Simulation summary

Rh2MoO6 [P42/mnm]; PBEsol+DMFT; largest lasting moment of a d shell in the paramagnet 0.053 μB; largest instantaneous moment of a d shell 1.518 μB
AlB2-type MnB2; PBEsol+DMFT; largest lasting moment of a d shell in the paramagnet 1.816 μB; largest instantaneous moment of a d shell 2.501 μB
MgCr5Se8 [I-4m2]; PBEsol+DMFT; largest lasting moment of a d shell in the paramagnet 4.120 μB; largest instantaneous moment of a d shell 4.237 μB
CaIr2RhAl4 [R-3m]; PBEsol+DMFT; largest lasting moment of a d shell in the paramagnet 0.020 μB; largest instantaneous moment of a d shell 1.103 μB; mass enhancement of the quasiparticles 1.012
MnCoS2 [P-4m2], sheet, 2 layers; PBEsol+DMFT; largest lasting moment of a d shell in the paramagnet 0.784 μB; largest instantaneous moment of a d shell 2.171 μB; mass enhancement of the quasiparticles 1.745
TaNi2Te2 [Pnma]; PBEsol+DMFT; largest lasting moment of a d shell in the paramagnet 0.070 μB; largest instantaneous moment of a d shell 1.014 μB; mass enhancement of the quasiparticles 1.184
CaVAs2O8 [C2/m]; PBEsol+DMFT; largest lasting moment of a d shell in the paramagnet 0.992 μB; largest instantaneous moment of a d shell 1.529 μB
Nb3Cu [Pm-3n]; PBEsol+DMFT; largest lasting moment of a d shell in the paramagnet 0.200 μB; largest instantaneous moment of a d shell 1.754 μB; mass enhancement of the quasiparticles 1.160
CoNi2Al2 [R-3m]; PBEsol+DMFT; largest lasting moment of a d shell in the paramagnet 0.323 μB; largest instantaneous moment of a d shell 1.403 μB; mass enhancement of the quasiparticles 1.575
Fe2Ir [C2/m], (001) surface, 5.8 Å film; PBEsol+DMFT; largest lasting moment of a d shell in the paramagnet 2.576 μB; largest instantaneous moment of a d shell 2.818 μB
YCo2Ga2 [I4/mmm]; PBEsol+DMFT; largest lasting moment of a d shell in the paramagnet 0.143 μB; largest instantaneous moment of a d shell 1.433 μB; mass enhancement of the quasiparticles 1.305
SmRuGe [P4/nmm]; PBEsol+DMFT; largest lasting moment of a d shell in the paramagnet 0.085 μB; largest instantaneous moment of a d shell 1.468 μB; mass enhancement of the quasiparticles 1.057
TbNiSb2 [P4/nmm], (100)-oriented surface, 8.6 Å thin film; PBEsol+DMFT; largest lasting moment of a d shell in the paramagnet 0.114 μB; largest instantaneous moment of a d shell 0.973 μB; mass enhancement of the quasiparticles 1.165
Hf3Zr3IrSb2 [P31m], Mo-on-Zr substitution (Mo_Zr), on 1 of 9 sublattice sites; PBEsol+DMFT; largest lasting moment of a d shell in the paramagnet 0.129 μB; largest instantaneous moment of a d shell 1.843 μB
NiSiP2 [P3m1], (11-20)-oriented surface, 3.4 Å thin film; PBEsol+DMFT; largest lasting moment of a d shell in the paramagnet 0.147 μB; largest instantaneous moment of a d shell 1.005 μB; mass enhancement of the quasiparticles 1.325
Mn2VS4 [C2/m]; PBEsol+DMFT; largest lasting moment of a d shell in the paramagnet 2.413 μB; largest instantaneous moment of a d shell 2.890 μB
Ti2Cu3Al [Cmmm], (010)-oriented surface, 19.0 Å thin film; PBEsol+DMFT; largest lasting moment of a d shell in the paramagnet 0.484 μB; largest instantaneous moment of a d shell 1.763 μB; mass enhancement of the quasiparticles 1.379
Nb2CrFe3 [R-3m], neutral Cr vacancy, 24-atom cell; PBEsol+DMFT; largest lasting moment of a d shell in the paramagnet 0.680 μB; largest instantaneous moment of a d shell 2.028 μB
B2 TiRu, Mn-on-Ru substitution (Mn_Ru), on 1 of 16 sublattice sites; PBEsol+DMFT; largest lasting moment of a d shell in the paramagnet 0.067 μB; largest instantaneous moment of a d shell 1.870 μB
rutile MoO2 [P42/mnm], (101) surface, 7.8 Å film; PBEsol+DMFT; largest lasting moment of a d shell in the paramagnet 0.636 μB; largest instantaneous moment of a d shell 1.751 μB; mass enhancement of the quasiparticles 1.664
TiNi7 [P-6m2]; PBEsol+DMFT; largest lasting moment of a d shell in the paramagnet 0.257 μB; largest instantaneous moment of a d shell 1.616 μB
Mo5Cr3N8 [Pmm2], neutral Mo vacancy (site 3 of 4), 32-atom cell; PBEsol+DMFT; largest lasting moment of a d shell in the paramagnet 0.395 μB; largest instantaneous moment of a d shell 1.932 μB
Ti2VC3 [I4/mmm], N-on-C substitution (N_C) (next to 5 Ti and 1 V), N doping level: 16.7%; PBEsol+DMFT; largest lasting moment of a d shell in the paramagnet 0.241 μB; largest instantaneous moment of a d shell 1.752 μB
CoCr2Se4 [C2/m]; PBEsol+DMFT; largest lasting moment of a d shell in the paramagnet 3.092 μB; largest instantaneous moment of a d shell 3.357 μB
LaFe2PN [Cmcm], (100)-oriented surface, 7.5 Å thin film; PBEsol+DMFT; largest lasting moment of a d shell in the paramagnet 1.043 μB; largest instantaneous moment of a d shell 2.039 μB; mass enhancement of the quasiparticles 2.044
α-MnMoO4; PBEsol+DMFT (remark: not the ground state); largest lasting moment of a d shell in the paramagnet 4.794 μB; largest instantaneous moment of a d shell 4.816 μB
SrRh2O6 [P-31m], Ni-on-Rh substitution (Ni_Rh), on 1 of 6 sublattice sites; PBEsol+DMFT; largest lasting moment of a d shell in the paramagnet 0.560 μB; largest instantaneous moment of a d shell 1.604 μB
ZrNi2Si2 [Fmmm]; PBEsol+DMFT; largest lasting moment of a d shell in the paramagnet 0.050 μB; largest instantaneous moment of a d shell 0.966 μB; mass enhancement of the quasiparticles 1.142
MnPt2Al4 [R-3m]; PBEsol+DMFT; largest lasting moment of a d shell in the paramagnet 2.642 μB; largest instantaneous moment of a d shell 2.998 μB
La8Rh3Co [R-3m]; PBEsol+DMFT; largest lasting moment of a d shell in the paramagnet 0.039 μB; largest instantaneous moment of a d shell 1.393 μB
CoNi2AuN [P2/m], C-on-N substitution (C_N), on 1 of 6 sublattice sites; PBEsol+DMFT; largest lasting moment of a d shell in the paramagnet 1.140 μB; largest instantaneous moment of a d shell 1.669 μB
TiNbWAl [P4mm], (110)-oriented surface, 11.5 Å thin film; PBEsol+DMFT; largest lasting moment of a d shell in the paramagnet 0.171 μB; largest instantaneous moment of a d shell 1.771 μB; mass enhancement of the quasiparticles 1.099